| Formula | Space group | Method | Result |
|---|---|---|---|
| BaAu4In | C2/m | r²SCAN | PDOS(EF) of barium 5d orbitals per eV per atom of Ba 0.38; PDOS(EF) of gold 5d orbitals per eV per atom of Au 0.064; PDOS(EF) of indium 5s orbitals per eV per atom of In 0.12; PDOS(EF) of indium 5p orbitals per eV per atom of In 0.40 |
| LaMgInBi3 | P21/m | r²SCAN+rVV10 | PDOS(EF) of lanthanum 5d orbitals per eV per atom of La 0.32; PDOS(EF) of lanthanum 4f orbitals per eV per atom of La 0.10; PDOS(EF) of indium 5s orbitals per eV per atom of In 0.18; PDOS(EF) of indium 5p orbitals per eV per atom of In 0.11; PDOS(EF) of bismuth 6s orbitals per eV per atom of Bi 0.018; PDOS(EF) of bismuth 6p orbitals per eV per atom of Bi 0.22 |
| BaLa2Rh9 | R-3m | r²SCAN | PDOS(EF) of barium 5d orbitals per eV per atom of Ba 0.30; PDOS(EF) of lanthanum 5d orbitals per eV per atom of La 0.22; PDOS(EF) of lanthanum 4f orbitals per eV per atom of La 0.045; PDOS(EF) of rhodium 4d orbitals per eV per atom of Rh 1.09 |
| MgTi3Se6 | P2_1/m | r²SCAN+rVV10 | PDOS(EF) of titanium 3d orbitals per eV per atom of Ti 0.64; PDOS(EF) of selenium 4p orbitals per eV per atom of Se 0.053 |
| Sc2W3Si4 | P21/c | r²SCAN | PDOS(EF) of scandium 3d orbitals per eV per atom of Sc 0.29; PDOS(EF) of tungsten 5d orbitals per eV per atom of W 0.52; PDOS(EF) of silicon 3p orbitals per eV per atom of Si 0.069 |
| Co2Ni9Pd | P4/mmm | r²SCAN | PDOS(EF) of cobalt 3d orbitals per eV per atom of Co 1.17; PDOS(EF) of nickel 3d orbitals per eV per atom of Ni 1.01; PDOS(EF) of palladium 4d orbitals per eV per atom of Pd 0.42 |
| MgGa12Al6 | R-3 | r²SCAN | PDOS(EF) of gallium 4s orbitals per eV per atom of Ga 0.12; PDOS(EF) of gallium 4p orbitals per eV per atom of Ga 0.26; PDOS(EF) of aluminum 3p orbitals per eV per atom of Al 0.22 |
| SrLaAu2 | Fm-3m | r²SCAN | PDOS(EF) of strontium 4d orbitals per eV per atom of Sr 0.67; PDOS(EF) of lanthanum 5d orbitals per eV per atom of La 1.06; PDOS(EF) of lanthanum 4f orbitals per eV per atom of La 0.18; PDOS(EF) of gold 5d orbitals per eV per atom of Au 0.083 |
| TiPt3Al | C2/c | r²SCAN | PDOS(EF) of titanium 3d orbitals per eV per atom of Ti 0.75; PDOS(EF) of platinum 5d orbitals per eV per atom of Pt 0.21; PDOS(EF) of aluminum 3p orbitals per eV per atom of Al 0.22 |
| Ni2Ir2Cu | P-1 | r²SCAN | PDOS(EF) of nickel 3d orbitals per eV per atom of Ni 1.03; PDOS(EF) of iridium 5d orbitals per eV per atom of Ir 1.20; PDOS(EF) of copper 3d orbitals per eV per atom of Cu 0.22 |
| YbAu | Pm-3m | r²SCAN | PDOS(EF) of ytterbium 5d orbitals per eV per atom of Yb 0.66; PDOS(EF) of ytterbium 4f orbitals per eV per atom of Yb 0.94; PDOS(EF) of gold 5d orbitals per eV per atom of Au 0.063 |
| Hf2ZrNi | P4/mmm | r²SCAN | PDOS(EF) of hafnium 5d orbitals per eV per atom of Hf 0.84; PDOS(EF) of zirconium 4d orbitals per eV per atom of Zr 0.70; PDOS(EF) of nickel 3d orbitals per eV per atom of Ni 0.59 |
| Sr2Pd3AuGe4 | P-4m2 | r²SCAN | PDOS(EF) of strontium 4d orbitals per eV per atom of Sr 0.40; PDOS(EF) of palladium 4d orbitals per eV per atom of Pd 0.27; PDOS(EF) of gold 5d orbitals per eV per atom of Au 0.14; PDOS(EF) of germanium 4s orbitals per eV per atom of Ge 0.054; PDOS(EF) of germanium 4p orbitals per eV per atom of Ge 0.51 |
| BaCo2Ga9 | P6/mmm | r²SCAN | PDOS(EF) of barium 5d orbitals per eV per atom of Ba 0.15; PDOS(EF) of cobalt 3d orbitals per eV per atom of Co 0.23; PDOS(EF) of gallium 4s orbitals per eV per atom of Ga 0.018; PDOS(EF) of gallium 4p orbitals per eV per atom of Ga 0.094 |
| La2AuSn | P21/m | r²SCAN | PDOS(EF) of lanthanum 5d orbitals per eV per atom of La 1.18; PDOS(EF) of lanthanum 4f orbitals per eV per atom of La 0.097; PDOS(EF) of gold 5d orbitals per eV per atom of Au 0.074; PDOS(EF) of tin 5s orbitals per eV per atom of Sn 0.016; PDOS(EF) of tin 5p orbitals per eV per atom of Sn 0.32 |
| Gd2RuOsP2O2 | P-4m2 | r²SCAN | PDOS(EF) of gadolinium 5d orbitals per eV per atom of Gd 0.072; PDOS(EF) of gadolinium 4f orbitals per eV per atom of Gd 0.008; PDOS(EF) of ruthenium 4d orbitals per eV per atom of Ru 0.66; PDOS(EF) of osmium 5d orbitals per eV per atom of Os 0.56; PDOS(EF) of phosphorus 3p orbitals per eV per atom of P 0.14; PDOS(EF) of oxygen 2p orbitals per eV per atom of O 0.019 |
| CaThRh4 | F-43m | r²SCAN | PDOS(EF) of calcium 3d orbitals per eV per atom of Ca 0.13; PDOS(EF) of thorium 6d orbitals per eV per atom of Th 0.59; PDOS(EF) of thorium 5f orbitals per eV per atom of Th 0.092; PDOS(EF) of rhodium 4d orbitals per eV per atom of Rh 0.49 |
| Ni3As | I-4 | r²SCAN | PDOS(EF) of nickel 3d orbitals per eV per atom of Ni 0.54; PDOS(EF) of arsenic 4s orbitals per eV per atom of As 0.046; PDOS(EF) of arsenic 4p orbitals per eV per atom of As 0.24 |
| Sc3IrAu2 | P4/mmm | r²SCAN | PDOS(EF) of scandium 3d orbitals per eV per atom of Sc 0.57; PDOS(EF) of iridium 5d orbitals per eV per atom of Ir 0.73; PDOS(EF) of gold 5d orbitals per eV per atom of Au 0.087 |
| Sc2Hf3Co2 | C2/m | r²SCAN | PDOS(EF) of scandium 3d orbitals per eV per atom of Sc 0.81; PDOS(EF) of hafnium 5d orbitals per eV per atom of Hf 0.51; PDOS(EF) of cobalt 3d orbitals per eV per atom of Co 0.25 |
| Sc5GaSb3 | Pnma | r²SCAN | PDOS(EF) of scandium 3d orbitals per eV per atom of Sc 1.17; PDOS(EF) of gallium 4s orbitals per eV per atom of Ga 0.006; PDOS(EF) of gallium 4p orbitals per eV per atom of Ga 0.11; PDOS(EF) of antimony 5s orbitals per eV per atom of Sb 0.006; PDOS(EF) of antimony 5p orbitals per eV per atom of Sb 0.059 |
| Sr2Pt3Zn4Al | P-4m2 | r²SCAN | PDOS(EF) of strontium 4d orbitals per eV per atom of Sr 0.38; PDOS(EF) of platinum 5d orbitals per eV per atom of Pt 0.23; PDOS(EF) of zinc 3d orbitals per eV per atom of Zn 0.011; PDOS(EF) of aluminum 3p orbitals per eV per atom of Al 0.80 |
| ScZr9In2 | P4/mmm | r²SCAN | PDOS(EF) of scandium 3d orbitals per eV per atom of Sc 0.88; PDOS(EF) of zirconium 4d orbitals per eV per atom of Zr 1.04; PDOS(EF) of indium 5s orbitals per eV per atom of In 0.040; PDOS(EF) of indium 5p orbitals per eV per atom of In 0.34 |
| FePd2Au3 | P-1 | r²SCAN | PDOS(EF) of iron 3d orbitals per eV per atom of Fe 0.93; PDOS(EF) of palladium 4d orbitals per eV per atom of Pd 0.29; PDOS(EF) of gold 5d orbitals per eV per atom of Au 0.11 |